We ran r²SCAN on monoclinic dirubidium molybdate and found that its cV(298 K) is 0.426 kJ/(kg K).
We ran r²SCAN with spin–orbit coupling on CB electrons in rhombohedral NaHoS2 (R-3m) and found that its thermopower S with 1e+18 carriers/cm³ at 600 K is -625 μV K⁻¹, its thermopower S with 1e+19 carriers/cm³ at 600 K is -428 μV K⁻¹, its thermopower S with 1e+20 carriers/cm³ at 600 K is -236 μV K⁻¹ and its thermopower S with 1e+21 carriers/cm³ at 600 K is -83 μV K⁻¹.